Computed values

KTl2Mn2F7 (space group I4/mmm) by DFT (r2SCAN) -> magnetization M 0.00 μB/atom
CsKTe (space group F-43m, No. 216), in the unit cell of CsKSe by r²SCAN+D4 -> Voigt–Reuss–Hill shear modulus 1.44 GPa, isotropic Young's modulus in the Voigt–Reuss–Hill (VRH) scheme 4.25 GPa, C11 30.56 GPa, C12 23.93 GPa, C44 0.76 GPa
In2GaAlN4 (space group P3m1, No. 156) by DFT (PBE) -> formation energy from the elements -0.29 eV per atom
MnFe6Pt2Co (space group P4mm, No. 99) by DFT (PBEsol) -> formation energy from the elements -0.04 eV per atom